Calculations on a Ga atom (bonded to 4 O; 2.63 Å from the defect) at interstitial H (charge +1; as a hydroxyl; nearest metals Ga at 2.2 Å, Ga at 2.4 Å, Ga at 2.6 Å, Ga at 3.1 Å and Zn at 3.3 Å) in amorphous Ga-Zn mixed oxide with a molar Ga-to-Zn ratio of 2:1 with r²SCAN (remark: such values missed their lab check; a learned potential made the glass; the sign means little, as η is near 1) yield a gallium-71 quadrupolar coupling C_Q of 22.5 MHz and an asymmetry η<sub>Q</sub> of the quadrupole coupling tensor of 0.96.

Calculations on a Ga atom (bonded to 4 O at 1.81 to 1.87 Å) (the 3rd highest in coupling of 3 such) in amorphous Ga-Zn mixed oxide with a molar Ga-to-Zn ratio of 5:1 (defect-free, quenched sample 5) with r2SCAN with semicore states (remark: such values missed their lab check; a learned potential made the glass) yield a gallium-71 quadrupolar coupling C_Q of -16.9 MHz.

Calculations on a Ga atom (bonded to 4 O; 3.65 Å from the defect) at an O vacancy holding one H (charge -1; as H on metal; the missing O was bonded to 1 In and 2 Ga; nearest metals Ga at 1.6 Å, Ga at 2.0 Å, In at 2.2 Å, Ga at 3.3 Å and Ga at 3.3 Å) in amorphous In-Ga mixed oxide with a molar In-to-Ga ratio of 1:5 with r²SCAN (remark: such values missed their lab check; a learned potential made the glass; metals trap two of the electrons, and in HSE06 such forms are almost never as stable as charge +1) yield a gallium-71 quadrupolar coupling C_Q of 8.0 MHz and an asymmetry η<sub>Q</sub> of the quadrupole coupling tensor of 0.33.

Calculations on a Ga atom (bonded to 4 O; 3.38 Å from the defect) at interstitial H (charge -1; as a hydroxyl; nearest metals Ga at 2.3 Å, Ga at 2.3 Å, Ga at 2.4 Å, Ga at 2.5 Å and Ga at 2.9 Å) in a-Ga<sub>2</sub>O<sub>3</sub> with HSE06 on r2SCAN geometries (remark: such values missed their lab check; a learned potential made the glass; metals trap two of the electrons; includes a lasting rearrangement of the glass) yield a gallium-71 quadrupolar coupling C_Q of -17.8 MHz.

With HSE06 on r2SCAN geometries, we obtain for a Ga atom (bonded to 5 O; 3.55 Å from the defect) at interstitial H (charge -1; as H on metal; nearest metals Ga at 1.7 Å, In at 1.9 Å, Ga at 3.1 Å, Ga at 3.2 Å and In at 3.2 Å) in amorphous In-Ga mixed oxide with a molar In-to-Ga ratio of 1:2 (remark: such values missed their lab check; a learned potential made the glass; usually not the lowest form at this charge; includes a lasting rearrangement of the glass) a gallium-71 quadrupolar coupling C_Q of -8.6 MHz.